PBEsol on HSE06 geometries gives a Ge dangling bond (backed by three O) (charge -1; 3.4 Å into the amorphous GeO2 from the interface; nearest its centre are Ge at 0.0 Å, O at 1.9 Å and O at 1.9 Å) in a stack of GeO2/Ge(001) interface (remark: atoms' shifts narrowly missed their lab check; one small model of the interface) an initial-state contribution to the defect-induced Ge 2p binding-energy shift of an atom 0.0 Å from the defect's center of -1.97 eV, a defect-induced initial-state O 1s binding-energy shift averaged over 2 atoms 1.9 Å from the defect center (lower-valued of 2 site types at that distance) of -1.36 eV, a defect-induced initial-state O 1s binding-energy shift for one atom 1.9 Å from the defect center (higher-valued of 2 site types at that distance) of -1.21 eV, an initial-state contribution to the defect-induced Ge 2p binding-energy shift of an atom 3.0 Å from the defect's center of -0.81 eV, an initial-state contribution to the defect-induced Ge 2p binding-energy shift of an atom 3.1 Å from the defect's center of -0.85 eV and an initial-state contribution to the defect-induced Ge 2p binding-energy shift of an atom 3.2 Å from the defect's center of -0.73 eV.